First-principles data

crystal  symmetry  system  theory  result
SnSiS4  I-4  -  DFT-LDA  hole mass (harmonic mean over directions) 0.662 m_e; shear modulus (Hill average) 13.89 GPa; Young's modulus (Hill average) 34.94 GPa; elastic constant C11 42.14 GPa; elastic constant C12 2.97 GPa
Mo3S3Se2Te  Cm  -0.75% biaxial strain in the (001) plane  rVV10  calculated smallest direct gap 1.193 eV
CaCu  Cmcm  -  HSE06 hybrid DFT  volume 24.7 Å³ per atom
InGa2Al2Sb5  R3m  -  DFT (PBEsol)  lowest optical phonon at the zone centre (negative if imaginary) 28.70 cm⁻¹; mean lattice thermal conductivity at 300 K 12.52 W/(m K); lattice thermal conductivity across the c axis at 300 K 14.36 W/(m K); lattice thermal conductivity along the c axis at 300 K 8.849 W/(m K); mean lattice thermal conductivity at 300 K with a single isotope of each element 12.67 W/(m K)